First-principles data

* Nb3TaCu4O12 (space group #5): MACE-MPA-0 (machine-learned potential) atomic volume 14.6 Å^3/atom
* HgMg3Te4 (space group Amm2), +1% uniaxial strain along [001]: CAM-B3LYP calculated band gap 4.27 eV
* PtPdCaGe2 (space group #119): r2SCAN atomic volume 18.8 Å^3/atom
* ThLaN2I (space group #11), at 2 GPa: mTASK calculated band gap 3.59 eV
* Au2W (space group #71): PBEsol atomic volume 16.3 Å^3/atom
* TiMoRu3Co3 (space group P4mm): r2SCAN ΔEf -0.02 eV/atom
* Mg2RbKP2 (space group #99): MVS calculated smallest direct gap 2.686 eV
* alpha-cristobalite SiO2 (space group P41212): r2SCAN lowest zone-center optical phonon frequency (negative if imaginary) 49.61 1/cm
* Mg2PN3 (space group #36), -0.5% uniaxial deformation along [001]: BLYP calculated smallest direct gap 4.513 eV
* TlPF6 (space group R-3): HSE06 bulk modulus B0 12 GPa
* Ga6InAs5Sb2 (space group #44), (001) in-plane biaxial strain of -2%: PET-OMAD-S (machine-learned potential) (remark: without LO-TO splitting) top zone-centre optical mode 263 1/cm
* double perovskite NbScBa2O6: BEEF-vdW calculated smallest direct gap 2.761 eV
* CdAg (space group R-3m): LDA (VWN) calculated band gap 0.00 eV [experimental value: CdAg (Pm-3m): band gap 0 eV (metallic, no gap)]
* ZrHfS3Se (space group #6): HSE06+D3 length of lattice vector a 6.113 Å, unit-cell edge length b 3.670 Å, lattice constant c 6.345 Å, ρ_calc 5.189 g cm⁻³, average nearest-neighbor distance 2.556 Å, angle β between the conventional lattice vectors a and c 90.19 °
* BaHfAs2 (space group R-3m): r2SCAN ΔEf -1.28 eV/atom
* ZnAu3La2 (space group #25): HSE06 calculated band gap 0.00 eV
* Sc2BaAs2 (space group #139): PET-MAD-S 1.6 (machine-learned potential) atomic volume 26.8 Å^3/atom
* SnFe2Ge (space group #123): PBEsol (remark: without LO-TO splitting) top zone-centre optical mode 293 1/cm
* Al2CuRu (space group #160): PBEsol electron-phonon resistivity at 300 K 23.6 μΩ-cm
* Zn3SrO4 (space group #221): HSE06 ΔEf -1.46 eV/atom
* Ni3LaSi (space group #99): vdW-DF3-opt1 electronic density of states near the Fermi level (within about 0.2 eV) 0.775 states/eV per atom
* Ti2C (space group #164): HSEsol calculated band gap 0.00 eV
* hcp Au, ε = +1% along [11-20], all other strain components zero: HSE06 electronic density of states near the Fermi level (within about 0.2 eV) 0.263 states/eV per atom, average band velocity magnitude at EF 14.24 10⁵ m/s
* V3SnCGe3 (space group #156), constrained to the SnSi3CGe3 lattice: SCAN net magnetization 0.38 μ_B/atom